When a neutral Cd vacancy (site 2 of 4) in Cd4S3Te (Pm) (32-atom cell, from the pure elements) is calculated with GGA-PBEsol, the formation energy is 3.40 eV.
We ran BEEF-vdW on Ag1 Cu1 Mn1 S4 Si1 (No. 82) and found that its net magnetic moment is 0.62 μB/atom.
We ran HSE on a neutral In-on-Si antisite in a sheet of InSiTe3 (30-atom cell) and found that its work function is 5.55 eV.
We ran r²SCAN on a neutral Ac vacancy in Na2AcYS4 (P2/m) (32-atom cell) and found that its computed widest gap near the Fermi level is 2.538 eV and its computed gap between filled and empty levels is 0.000 eV.
When Ge1 Hf1 Mo1(001) surface (No. 62) (4.1 Å thick film) is calculated with r²SCAN, the mean distance to the nearest neighbour is 2.653 Å, the distance between the film's outermost nuclei is 2.619 Å and the shortest distance between two atoms is 2.587 Å.
When Al5 In1(110) surface (No. 123) (4.2 Å thick film) is calculated with HSE03, the work function is 4.32 eV.
When As1 Bi1 K2 Rb4 (No. 156) is calculated with optB88-vdW (remark: doubtful: it includes the strain energy of another functional's geometry), the energy of mixing from K6AsBi and Rb6AsBi in the P-6m2 structure is 11.76 meV/atom.
We ran HISS on Co3 Cu1(11-20) surface (No. 166) (7.4 Å thick film) (remark: doubtful: the cells may be in different spin or electronic states, so their differences needn't come from the stated change) and found that its work function is 4.32 eV.